Compound & Space group & Method & Result \\
\hline
tetragonal barium silver arsenide BaAg2As2 & I4/mmm & r2SCAN & Ba 5d projected DOS at the Fermi level (states/eV per Ba atom) 0.34; Ag 4d projected DOS at the Fermi level (states/eV per Ag atom) 0.047; As 4s projected DOS at the Fermi level (states/eV per As atom) 0.060; As 4p projected DOS at the Fermi level (states/eV per As atom) 0.40 \\
tetragonal AgMnOTe & P4/nmm & r2SCAN & Ag 4d projected DOS at the Fermi level (states/eV per Ag atom) 0.079; Mn 3d projected DOS at the Fermi level (states/eV per Mn atom) 0.22; O 2p projected DOS at the Fermi level (states/eV per O atom) 0.13; Te 5s projected DOS at the Fermi level (states/eV per Te atom) 0.007; Te 5p projected DOS at the Fermi level (states/eV per Te atom) 0.41 \\